monoclinic Co₂CuCa₂O₅ (#5)
functional: PBE+U
ΔHf: -1.98 eV atom⁻¹

tetragonal Ga₈CuSc₂ (#123)
functional: PET-OMat-S (machine-learned potential)
ΔHf: -0.37 eV atom⁻¹

orthorhombic Zn₃K₂P₂Br₂ (#46)
functional: PET-OMAD-S (machine-learned potential)
remark: doubtful
ΔHf: -0.71 eV atom⁻¹

cubic SnHfSrBaO₆ (#216)
functional: PBEsol
ΔHf: -2.93 eV atom⁻¹

rhombohedral Sb2Se3 (R-3m)
functional: PBE+D3(BJ)
ΔHf: -0.27 eV atom⁻¹
expt.: Sb2Se3 (phase not stated): formation enthalpy = -133 kJ/mol, or -0.2757 eV/atom (298.15 K, derived from enthalpy of mixing at 935 K, liquid mixing calorimetry)

hexagonal InBNP (#187)
functional: PET-OMat-S (machine-learned potential)
remark: doubtful: it includes the strain energy of another functional's geometry
ΔHf: 1.91 eV atom⁻¹

Hf2ZrSnTe8 (P2/m)
functional: PBE+D3(BJ)
ΔHf: -0.63 eV atom⁻¹

trigonal ordered Mg₀.₅Zn₀.₅Se (#156)
functional: PET-MAD-S 1.6 (machine-learned potential)
ΔHf: -1.15 eV atom⁻¹

rhombohedral ordered Ti₀.₄Zr₀.₆N (#166)
functional: PBE
ΔHf: -1.68 eV atom⁻¹

monoclinic ordered Al₀.₂₅Sc₀.₅Ga₀.₂₅N (#12)
functional: PBE
remark: doubtful: it includes the strain energy of another functional's geometry
ΔHf: -1.21 eV atom⁻¹

rhombohedral FeRuO₃ (#160)
functional: vdW-DF-C09
remark: doubtful: it includes the strain energy of another functional's geometry
ΔHf: -0.64 eV atom⁻¹

orthorhombic Mo₃SnS₈ (#44)
functional: LDA
ΔHf: -0.82 eV atom⁻¹

trigonal SnHg₂SrO₅ (#156)
functional: revPBE+D3(BJ)
remark: doubtful: it includes the strain energy of another functional's geometry
ΔHf: -0.91 eV atom⁻¹

trigonal ZnSnSeTe (#156)
functional: PBE
ΔHf: -0.33 eV atom⁻¹

cubic AlCr₃N (#221)
functional: MACE-MPA-0 (machine-learned potential)
ΔHf: -0.28 eV atom⁻¹

cubic Al₂V₃N (#213)
functional: revPBE
remark: doubtful: it includes the strain energy of another functional's geometry
ΔHf: -0.54 eV atom⁻¹

orthorhombic VCoS₄ (#65)
functional: PBE
remark: doubtful: it includes the strain energy of another functional's geometry
ΔHf: -0.41 eV atom⁻¹

Sn2CO2 (I-4m2)
functional: PBE+D3(BJ)
ΔHf: -0.48 eV atom⁻¹

Li4CoZnIn2 (R3m)
functional: PBE
remark: doubtful: it includes the strain energy of another functional's geometry
ΔHf: -0.11 eV atom⁻¹

GeInGaSe4 (I-4m2)
functional: PBEsol
remark: doubtful: it includes the strain energy of another functional's geometry
ΔHf: -0.29 eV atom⁻¹

trigonal VTaHfN₃ (#156)
functional: PBEsol
ΔHf: -1.38 eV atom⁻¹

cubic InCoFeMn (#216)
functional: optB88-vdW
ΔHf: 0.21 eV atom⁻¹

orthorhombic ordered NbW₀.₅Mo₀.₅S₄ (#25)
functional: PBEsol
remark: doubtful: it includes the strain energy of another functional's geometry
ΔHf: -1.07 eV atom⁻¹

NaLiSO4 (P63)
functional: r2SCAN
remark: doubtful: it includes the strain energy of another functional's geometry
ΔHf: -2.01 eV atom⁻¹

trigonal GeZnO₂ (#156)
functional: MACE-MPA-0 (machine-learned potential)
ΔHf: -1.22 eV atom⁻¹

Cd2AsBr (P3m1)
functional: PBEsol+D3(BJ)
remark: doubtful: it includes the strain energy of another functional's geometry
ΔHf: -0.21 eV atom⁻¹

rutile hafnium(IV) oxide (#136)
functional: LAK
remark: doubtful: it includes the strain energy of another functional's geometry
ΔHf: -3.94 eV atom⁻¹
expt.: HfO2 (monoclinic, P21/c): formation enthalpy = -1144.7 kJ/mol (298 K)

tetragonal ZnMn₂Sr₂As₃ (#107)
functional: PBEsol
remark: not the ground state
ΔHf: -0.31 eV atom⁻¹

orthorhombic Ti₃NbO₈ (#25)
functional: PBEsol
ΔHf: -2.95 eV atom⁻¹

monoclinic ordered Cd₀.₁₂₅Hg₀.₂₅Zn₀.₆₂₅Te (#6)
functional: PBE
remark: doubtful: it includes the strain energy of another functional's geometry
ΔHf: -0.23 eV atom⁻¹

trigonal Ga₂SbI (#156)
functional: rVV10
ΔHf: -0.20 eV atom⁻¹

monoclinic ordered SnS₀.₂₅SeTe₀.₇₅ (#6)
functional: rVV10
ΔHf: -0.17 eV atom⁻¹